DFT results

initially bare amorphous HfO2, then modified (O replaced by 2 Br: 2.5 per nm²), recoil ejection of Hf from the surface, kick along the outward normal to the Hf atom, which has 3 Hf-O and 4 Hf-Br bonds to the surface and lies 1.62 Å below the highest atom, 1.19 nm² cell at 0 K, one trajectory after a recoil of 12.24 eV, the departing fragment being the kicked atoms with any ligands that hung on them, less any that have broken away; r²SCAN molecular dynamics (remark: may be off, as the trajectory didn't conserve energy well; a learned potential made the glass); upward displacement of the departing fragment at t = 335.92 fs: 3.51 Å; upward displacement of the departing fragment at t = 434.92 fs: 4.00 Å; upward displacement of the departing fragment at t = 710.91 fs: 4.50 Å; upward displacement of the departing fragment at t = 848.9 fs: 5.01 Å